Simulation summary

| formula | method | remark | result |
|---|---|---|---|
| one Mn atom adsorbed on the Pt(111) slab with an applied equibiaxial tensile strain of 1.5% | transition-state theory on PBEsol | not checked against measurements | per-path rate constant for hopping in the lowest-barrier direction at 25 °C 5.9e+09 s⁻¹; per-path rate constant for hopping in the lowest-barrier direction at 100 °C 2e+10 s⁻¹; per-path rate constant for hopping in the lowest-barrier direction at 250 °C 8.2e+10 s⁻¹ |
| a single Si adatom on Al(110) | transition-state theory on PBEsol with r2SCAN+rVV10's prefactor | the same calculation in r2SCAN+rVV10 missed its lab check on barriers | per-path rate constant for hopping in the lowest-barrier direction at 25 °C 0.62 s⁻¹; per-path rate constant for hopping in the lowest-barrier direction at 100 °C 240 s⁻¹; per-path rate constant for hopping in the lowest-barrier direction at 250 °C 200000 s⁻¹; per-path rate constant for hopping in the lowest-barrier direction at 400 °C 8.7e+06 s⁻¹ |
| isolated Ti(ads) on biaxially strained Cu(110) (ε = −1.5%, compressive) | transition-state theory on PBEsol with r2SCAN+rVV10's prefactor | not checked against measurements; only a scale, as the barrier is under 3 kT | per-path rate constant for hopping in the lowest-barrier direction at 250 °C 1.5e+11 s⁻¹; per-path rate constant for hopping in the lowest-barrier direction at 400 °C 2.9e+11 s⁻¹ |